Within r²SCAN+D3(BJ), a neutral Cu vacancy in AgCuIn4 (space group I422) (24-atom cell, from the pure elements) is found to have a formation energy of 0.29 eV.